Calculated properties

Compound & Case & Method & Remark & E_coads (both molecules before reaction, negative when bound) [eV] \\
\hline
α-cristobalite SiO2(101) with a surface NH2 density of 4.9 nm⁻² & etch step (*O)SiF3 + HF(g) + H2O(g) → *OH + H2O(g) + SiF4(g) (HF breaking the last Si-O back bond, with H2O as the proton's relay; once the site has reacted with 2 HF), supercell cross-section 1.63 nm² & rev-vdW-DF2//r2SCAN+rVV10 & not checked against measurements; a proton is already shared or passed in the adsorbed state; the surface is metastable, as it has a lower form & -1.27 \\